Calculated properties

1. self-trapped holes (a peroxide at charge +2) in amorphous InGaZnO4, on atoms within a few Å of an O site at the top of the valence band, originally bonded to Zn at 1.97 Å, Ga at 1.99 Å, In at 2.13 Å, Zn at 2.16 Å: DFT-r2SCAN (remark: a learned potential made the glass; not checked against measurements, and a related check on crystals missed; a single hole may be bound too weakly; one site in one model; the holes would rather be in the valence band) effective correlation energy U -0.47 eV
2. near-interfacial oxygen vacancy in the Al₂O₃/Ge(001) system, 3.4 Å into the amorphous Al2O3 from interface 2, the lower (001) face of Ge against Al2O3, at a site bonded to 3 Al: DFT-r2SCAN (remark: one site in one model; a nearby site is lower; a lower state of another sort isn't counted; includes a wider rearrangement of the stack; not converged with the cell's size; a lower structure may be missing; the same calculation in HSE06 missed its lab check) effective correlation energy U (charge +1) -0.19 eV
3. molecular O₂ trapped interstitially in an amorphous In/Ga/Zn oxide, In:Ga:Zn = 2:1:2, at a site beside a void where it rests at charge 0 as a triplet O2 molecule, with O bonded to no metal, and O bonded to Zn at 2.44 Å: DFT-HSE06 (remark: a learned potential made the glass; not checked against measurements, and a related check on crystals missed; one site in one model; includes a lasting rearrangement of the glass) effective correlation energy U 0.54 eV
4. O-site N in amorphous In-Zn mixed oxide ([In]:[Zn] = 2:1), at an O site originally bonded to In at 2.11 Å, In at 2.14 Å, In at 2.16 Å, Zn at 2.39 Å: HISS (remark: a learned potential made the glass; not checked against measurements, and a related check on crystals missed; a single hole may be bound too weakly; one site in one model) effective correlation energy U 0.63 eV
5. O-site N in amorphous In-Ga mixed oxide ([In]:[Ga] = 2:1), at an O site originally bonded to Ga at 1.83 Å, In at 2.03 Å, In at 2.11 Å: DFT-HSE06 (remark: a learned potential made the glass; not checked against measurements, and a related check on crystals missed; a single hole may be bound too weakly; one site in one model) effective correlation energy U 0.09 eV
6. O₂ as a molecular interstitial in an amorphous oxide with cation composition Ga:Zn = 1:5, at a site beside a void where it rests at charge 0 as a triplet O2 molecule, with O bonded to no metal, and O bonded to Zn at 2.46 Å: DFT-HSE06 (remark: a learned potential made the glass; not checked against measurements, and a related check on crystals missed; one site in one model; includes a lasting rearrangement of the glass) effective correlation energy U 0.57 eV
7. interstitial O in amorphous In-Zn-O with an In/Zn atomic ratio of 1/1, at a site where it rests at charge 0 as a peroxide ion, with O bonded to Zn at 2.04 Å, In at 2.19 Å, In at 2.21 Å, and O bonded to Zn at 2.16 Å, In at 2.23 Å: DFT-HSE06 (remark: a learned potential made the glass; not checked against measurements, and a related check on crystals missed; a single hole may be bound too weakly; one site in one model) effective correlation energy U -0.16 eV
8. N on O's site in amorphous In-Zn oxide (In:Zn = 1:3), at an O site originally bonded to Zn at 1.95 Å, Zn at 1.99 Å, Zn at 2.04 Å, In at 2.08 Å: DD-PBE0 (remark: a learned potential made the glass; not checked against measurements, and a related check on crystals missed; a single hole may be bound too weakly; one site in one model; may include the glass's own relaxation) effective correlation energy U -0.42 eV
9. interstitial H near the interface of monoclinic HfO2(001) on amorphous SiO2, 6.3 Å into the amorphous SiO2 from interface 1, bonded to 1 O at charge +1, bonded to 1 Si at charge -1: HISS (remark: one site in one model; its depth differs with its charge; the same calculation in HSE06 missed its lab check) effective correlation energy U (charge 0) -1.08 eV
10. a C dangling bond (backed by three Si) near the interface of SiO2 on the polar faces of 4H-SiC (model 3), 0.9 Å into the 4H-SiC from interface 2, the C face, (000-1), of 4H-SiC against SiO2: DFT-HSE06 (remark: one site in one model; this method failed its lab check) effective correlation energy U (charge 0) 1.96 eV
11. H interstitial near the interface between HfO₂/SiO₂ and Si₀.₇₅Ge₀.₂₅(001) strained to Si, 1.6 Å into the amorphous SiO2 from interface 1, the upper (001) face of Si0.75Ge0.25 against SiO2, bonded to 1 O at charge +1, bonded to 1 Si at charge -1: DFT-HSE06 (remark: one site in one model; a lower state of another sort isn't counted; its depth differs with its charge; this method missed its lab check) effective correlation energy U (charge 0) -2.59 eV
12. SiO₂ on (110) silicon (model 2), Si dangling bond (backed by three Si, a centre of the Pb family) near the interface, 2.2 Å into the Si from interface 2: DFT-HSE06 (remark: one site in one model; this method failed its lab check) effective correlation energy U (charge 0) 0.61 eV
13. peroxide center from intrinsic hole trapping (q = +2) in amorphous indium-gallium-zinc oxide with a metal atom ratio of 1:4:1, on atoms within a few Å of an O site at the top of the valence band, originally bonded to Ga at 1.90 Å, Zn at 1.91 Å, Zn at 1.98 Å: DFT-HSE06 (remark: a learned potential made the glass; not checked against measurements, and a related check on crystals missed; a single hole may be bound too weakly; one site in one model; includes a lasting rearrangement of the glass) effective correlation energy U -0.36 eV
14. an O vacancy near the interface of SiO2 on Si0.5Ge0.5(001) strained to Si, 0.7 Å into the amorphous SiO2 from interface 2, at a site bonded to 2 Si: DFT-HSE06 (remark: one site in one model; includes a wider rearrangement of the stack; the carrier is trapped on other atoms nearby; this method missed its lab check) effective correlation energy U (charge 0) 4.15 eV
15. N on O's site in amorphous In-Ga-Zn oxide (In:Ga:Zn = 4:1:1), mean over sites: HISS (remark: a learned potential made the glass; not checked against measurements, and a related check on crystals missed; a single hole may be bound too weakly) effective correlation energy U 0.37 eV
16. oxygen interstitial defect in amorphous In-Ga-Zn oxide of metal composition In:Ga:Zn = 1:3:2, at a site where it rests at charge 0 as a peroxide ion, with O bonded to Ga at 1.89 Å, In at 2.13 Å, and O bonded to Ga at 1.93 Å, In at 2.55 Å: HISS (remark: a learned potential made the glass; not checked against measurements, and a related check on crystals missed; a single hole may be bound too weakly; one site in one model) effective correlation energy U -1.31 eV
17. interstitial H near the interface of monoclinic ZrO2(001) on amorphous SiO2, 6.3 Å into the amorphous SiO2 from interface 1, bonded to 1 O at charge +1, bonded to 1 Si at charge -1: TASK (remark: one site in one model; its depth differs with its charge; the same calculation in HSE06 missed its lab check) effective correlation energy U (charge 0) -1.49 eV
18. near-interfacial V_O in model 2 of an amorphous SiO₂/InGaZnO₄ bilayer, both layers amorphous, 3.0 Å into the amorphous SiO2 from interface 2, at a site bonded to 2 Si: DFT-HSE06 (remark: one site in one model; a nearby site is lower; a lower state of another sort isn't counted; this method missed its lab check) effective correlation energy U (charge +1) -1.76 eV
19. interstitial H near the interface of amorphous HfO2 on monolayer MoS2, 4.3 Å into the amorphous HfO2 from interface 1, bonded to 1 Hf + 1 O at charge +1, bonded to 2 Hf at charge -1: HSE06+D3(BJ) (remark: one site in one model; its depth differs with its charge; this method missed its lab check) effective correlation energy U (charge 0) -4.03 eV
20. oxygen vacancy near the a-HfO₂/a-In₃GaZn₂O₈ interface, 0.4 Å into the amorphous HfO2 from interface 1, at a site bonded to 2 Hf + 1 In + 1 Zn: TASK (remark: one site in one model; includes a wider rearrangement of the stack; not converged with the cell's size; a lower structure may be missing; the same calculation in HSE06 missed its lab check) effective correlation energy U (charge +1) -0.51 eV
21. hydrogen interstitial close to the amorphous Al₂O₃/amorphous SiO₂ interface, 2.1 Å into the amorphous Al2O3 from interface 1, bonded to 1 O at charge +1, bonded to 2 Al at charge -1: DFT-HSE06 (remark: one site in one model; its depth differs with its charge; this method missed its lab check) effective correlation energy U (charge 0) -3.03 eV
22. oxygen interstitial close to the amorphous HfO₂/amorphous InGaZn₄O₇ interface, 1.2 Å into the amorphous HfO2 from interface 1, bonded to 2 O at charge +2, bonded to 2 Hf + 1 Zn at charge -2: HISS (remark: one site in one model; the defect moves or rebonds away from this site; its depth differs with its charge; the same calculation in HSE06 missed its lab check) effective correlation energy U (charge +1) -1.27 eV
23. oxygen interstitial close to the amorphous Al₂O₃/amorphous InGa₃Zn₂O₈ interface, 0.9 Å into the amorphous InGa3Zn2O8 from interface 2, bonded to 1 Al + 1 In + 1 O at charge +2, bonded to 1 Ga + 1 In + 1 Zn at charge -2: DFT-HSE06 (remark: one site in one model; not converged with the cell's size; this method missed its lab check) effective correlation energy U (charge +1) -0.34 eV
24. +2 charge state of a peroxide created by self-trapping of holes in a-In-Zn-O (In-to-Zn ratio of 1 to 2), on atoms within a few Å of an O site at the top of the valence band, originally bonded to Zn at 1.93 Å, Zn at 1.97 Å, Zn at 2.00 Å, Zn at 2.03 Å: HSE06 (relaxed in HSE06) (remark: a learned potential made the glass; not checked against measurements, and a related check on crystals missed; one site in one model) effective correlation energy U -0.84 eV